We ran a learned potential, on a structure that it relaxed and DFT didn't on LaOs₂B₂ (Fddd) (partner: Ag(111), face: (1 0 0)) and found that its work of adhesion to Ag(111) by a learned potential, on a structure that it relaxed and DFT didn't is 2.23 J/m².